{"compound": "nickel vanadium oxide (NiVO4)", "space_group": "Imma", "system": "point defect Ta(V), 1 out of 6", "method": "M08-HX", "calculated widest band gap in the vicinity of the Fermi level [eV]": 5.291, "calculated E_gap (HOMO-LUMO) [eV]": 5.291, "total magnetization of the cell [μB]": 6, "maximum local spin moment [μB]": 0.943}
{"compound": "AsP", "system": "point defect Si(As) in a sheet, 1 out of 24", "method": "DFT-PBEsol", "workfunction [eV]": 5.03}